Simulation summary

gaseous SiN, name: silicon mononitride by ωB97M-V//ωB97X-D3(BJ) → N 2p share of the extra electron's orbital in the relaxed anion 67 %, Si 3p share of the extra electron's orbital in the relaxed anion 18 %, Si 3s share of the extra electron's orbital in the relaxed anion 6 %, N 2s share of the extra electron's orbital in the relaxed anion 4 %, share of the extra electron's orbital in the relaxed anion that lies outside the free atoms' occupied shells 5 %, root-mean-square radius of the extra electron's orbital in the relaxed anion 1.5 Å